First-principles data

tetragonal BaTiO3 [P4mm] by DFT (PBEsol) => ΔEf -3.22 eV/atom [lab value: formation enthalpy = -394.8 kcal/mol]
In7GaTe4Se4 [Pm, No. 6], [100] axis strained uniaxially by +1% by PBE0@PBE (remark: doubtful: a single step from semilocal orbitals may not be sound here) => calculated direct gap Eg,dir 1.120 eV